First-principles data

r2SCAN-L gives tetragonal ZrTaNb [I4mm] (at the lattice parameters of TiTaNb) a DOS near EF (about ±0.2 eV) of 1.478 states/eV per atom and an average electron speed at the Fermi level of 3.563 10⁵ m/s.